Simulation summary

RPBE on r2SCAN geometries predicts that a recoiling N atom in GaN [P63mc] (wurtzite structure, bonded to 4 Ga, 192-atom cell at 0 K, kicked along [0.19 0.81 -1 0.17], 14° from pointing at a bonded neighbour, on a line that passes 0.5 Å from the Ga atom 1.9 Å ahead, one trajectory after a recoil of 20.6 eV) (remark: not checked against measurements) has a potential energy over the perfect crystal's (at the trajectory's highest frame) of 16.54 eV.
r2SCAN on HSE06 geometries gives palladium incorporated on the aluminum sublattice (Pd$_{\mathrm{Al}}$) in aluminum nitride (charge +1, spin 1, about C3v symmetry, nucleus: N with 3 Al at 1.88 to 1.91 Å and 1 Pd at 2.04 Å, 2.04 Å from the atom with the most spin, mean of 3 alike) (remark: in a test radical the isotropic part was over 25% off the all-electron value) an isotropic ¹⁴N hyperfine coupling a of 13.3 MHz and an axial ¹⁴N hyperfine coupling b (A∥ = a + 2b) of 6.40 MHz.
HSE06 gives the carbon–zirconium complex (C$_{\mathrm{O}}$–Zr$_{\mathrm{Hf}}$) in ferroelectric orthorhombic hafnium oxide (q = -1, S = 1/2, 4-fold coordinated O site with a mean Hf–O distance of 2.18 Å, approximate C1 symmetry) (remark: this charge is never the stable one; the electron may be partly the host's own) a net spin on all the C atoms of 0.67 electrons, a net spin on all the Hf atoms of 0.07 electrons, a net spin on all the O atoms of 0.20 electrons and a net spin on all the Zr atoms of 0.07 electrons.
transition-state theory on PBEsol gives a single Zn adatom on the Mo(100) surface (remark: the same calculation in r2SCAN+rVV10 missed its lab check on barriers; the prefactor is assumed, and may be tenfold off) a rate per path of exchange with a surface atom (25 °C) of 3e-10 s⁻¹, a rate per path of exchange with a surface atom (100 °C) of 8.6e-06 s⁻¹, a rate per path of exchange with a surface atom (250 °C) of 1.1 s⁻¹ and a rate per path of exchange with a surface atom (400 °C) of 700 s⁻¹.